First-principles data

| crystal | space group | method | result |
|---|---|---|---|
| omega-columbium | P6/mmm | PBEsol | density of states within about 0.4 eV of the Fermi energy 0.996 states/eV per atom; highest phonon frequency at q = 0 for the cell used in the calculation 247.9 cm-1 |
| Ru-Ti-Al compound Ru3TiAl2 | P-3m1 | SCAN | density of states within about 0.4 eV of the Fermi energy 0.585 states/eV per atom |